Rh2Pt (space group Immm) by r2SCAN meta-GGA → reflectance (450 nm) 76 %, reflectance (550 nm) 81 %, reflectance (633 nm) 82 %, reflectance (650 nm) 82 %
Ir6TaHf (space group P4/mmm, #123) by r2SCAN meta-GGA → reflectance (450 nm) 58 %, reflectance (550 nm) 51 %, reflectance (633 nm) 48 %, reflectance (650 nm) 48 %
AlIn3Mg4 (space group P4/mmm, #123) by r2SCAN meta-GGA → reflectance (450 nm) 86 %, reflectance (550 nm) 80 %, reflectance (633 nm) 74 %, reflectance (650 nm) 73 %
CuRu5Ta2B2 (space group P4/mbm, #127) by r2SCAN meta-GGA → reflectance (450 nm) 56 %, reflectance (550 nm) 55 %, reflectance (633 nm) 53 %, reflectance (650 nm) 54 %
Al2Ir2FeMnTi2 (space group P-4m2, #115) by r2SCAN meta-GGA → reflectance (450 nm) 47 %, reflectance (550 nm) 46 %, reflectance (633 nm) 46 %, reflectance (650 nm) 47 %
AuAg4Y5 (space group P4/mmm, #123) by r2SCAN meta-GGA → reflectance (450 nm) 32 %, reflectance (550 nm) 39 %, reflectance (633 nm) 52 %, reflectance (650 nm) 55 %
Zn3Zr3Sc2 (space group Immm, #71) by r2SCAN meta-GGA → reflectance (450 nm) 54 %, reflectance (550 nm) 56 %, reflectance (633 nm) 55 %, reflectance (650 nm) 54 %
Al3Ca2Si4 (space group Cmc2_1, #36) by r2SCAN meta-GGA → reflectance (450 nm) 63 %, reflectance (550 nm) 64 %, reflectance (633 nm) 64 %, reflectance (650 nm) 64 %